Computed values

- Na2PdF4 (P21/c): DFT-r2SCAN field gradient Vzz (Na) 0.58 ×10²¹ V/m², field gradient's asymmetry (Na) 0.44, quadrupole coupling size (Na) 1.47 MHz, highest NQR line (Na) 0.759 MHz
- ordered HgTe0.25S0.75 (Pmn2_1): r2SCAN+rVV10 field gradient Vzz (Te) 3.11 ×10²¹ V/m², field gradient's asymmetry (Te) 0.54
- AgPd(IO3)3 (P-1): DFT-r2SCAN field gradient Vzz (Ag) 6.77 ×10²¹ V/m², field gradient's asymmetry (Ag) 0.63
- Rb2SrPuO4 (P2/m): r2SCAN+U field gradient Vzz (Sr) 10.5 ×10²¹ V/m², field gradient's asymmetry (Sr) 0.61, quadrupole coupling size (Sr) 77.6 MHz, highest NQR line (Sr) 12.5 MHz